Simulation summary

When the reaction hfac* + NH3* → Hhfac* + NH2* on Ir(111) (Hhfac: hexafluoroacetylacetone (enol), hfac: hexafluoroacetylacetonate) is calculated with harmonic transition-state theory on r²SCAN+rVV10//rev-vdW-DF2 (remark: the same calculation in rev-vdW-DF2 missed its lab check on barriers; a lower minimum lies just before the saddle), the log10 of the forward rate constant in s⁻¹ at 200 °C, per site at unit coverages is 3.9, the log10 of the forward rate constant in s⁻¹ at 300 °C, per site at unit coverages is 5.3 and the log10 of the forward rate constant in s⁻¹ at 400 °C, per site at unit coverages is 6.3.

When the reaction Cl(g) → Cl(surface) on initially clean Ge(100)-p(2×2) with buckled dimers after adsorption of 3.1 Cl atoms per nm² (1.28 nm² cell) is calculated with rev-vdW-DF2//r²SCAN+rVV10 (remark: r2SCAN+rVV10 missed its lab check on metals), the coverage-averaged reaction energy, 0 → this coverage is -3.41 eV.

When tetragonal (P42/nmc) ZrO2 with La on 12.5% of the cation sites and compensating vacancies on 3.12% of the O sites (stress-free, one quasi-random Zr28La4O62 cell) is calculated with r²SCAN+rVV10, the mass per unit volume is 6.133 g/cm³ and the effective polar phonon frequency ω_eff is 221 cm⁻¹.

We ran ωB97M-V//r²SCAN+rVV10 on the reaction O-AlMeCl* + H2O → O-AlCl(OH)* + CH4 (co-reactant's ligand exchange; following O-H* + AlMe2Cl → O-AlMeCl* + CH4; the grafted Al is bonded to one O and two OH of the surface) on hydroxylated α-Al2O3(0001), with 15.3 bridging OH per nm² (1.37 nm² cell) (remark: not checked against measurements) and found that its ΔE_ads before reaction (negative if bound) is -0.63 eV, its ΔE_rxn from the separated reactants to the separated products is -1.83 eV, its energy change from separated reactants to products still adsorbed on the surface is -2.04 eV and its E_des of the gaseous product is 0.20 eV.

When the reaction SiH3(NiPr2) → SiH2(NiPr2)* + H* (SiH3(NiPr2) = (diisopropylamino)silane) at a full inhibitor layer of (dimethylamino)trimethylsilane (bound by SiMe3(NMe2) → SiC5H14N* + ½ H2; 1.9 per nm²) on clean Ru(0001) surface (1.57 nm² cell) is calculated with r²SCAN+rVV10 (remark: other bonds change too; the inhibitors move aside, over an unknown barrier), the Bader atomic charge of the Ru atom taking part in the reaction, at the transition state is -0.09 e, the Bader atomic charge of the Si atom taking part in the reaction, at the transition state is 1.66 e and the Bader atomic charge of the H atom taking part in the reaction, at the transition state is -0.20 e.

When the reaction Si-N + NH3 → Si-NH2 + H-N of one molecule with one Si-N bond in Si-rich a-SiN:H with 13 at.% H (Si₅₂N₅₆H₁₆ model) (at one 1.78 Å bond picked as typical, with the attacked Si bonded to 3 N and 1 Si, and the leaving N to 3 Si at angles of 116° and 122° to the bond) is calculated with PBE0-D3(BJ) on r²SCAN+rVV10 geometries (remark: barely checked against measurements; the glass is a bond-switching model; probably about 0.2 eV too low, to judge by coupled cluster on molecules; the attacked bond doesn't fully break), the energy of the transition state with respect to the separated reactants (free molecule and glass) is 1.81 eV and the activation energy Ea from the lowest-energy pre-reaction state at the bond is 2.45 eV.

When C on O's site next to interstitial Na in α-quartz SiO2 (P3221) (charge -1, atom: Na with 5 O at 2.14 to 2.61 Å and 1 Si at 2.74 Å, part of the defect) is calculated with PBEsol ΔSCF on r²SCAN geometries (remark: such values missed their lab check, which had only other elements), the Na 1s binding energy minus that of interstitial sodium in charge state +1 is -2.54 eV.

We ran LAK on r²SCAN geometries on an In atom (bonded to 5 O; 3.97 Å from the defect) at an O vacancy (charge 0; the missing O was bonded to 1 In, 1 Ga and 1 Zn; nearest metals Ga at 1.5 Å, In at 1.7 Å, Zn at 2.0 Å, Ga at 3.1 Å and Zn at 3.5 Å) in amorphous indium gallium zinc oxide with an atomic ratio of In:Ga:Zn = 2:1:1 (remark: such values missed their lab check, which had only other elements; a learned potential made the glass) and found that its ¹¹⁵In nuclear quadrupole coupling constant (C_Q) is 179 MHz.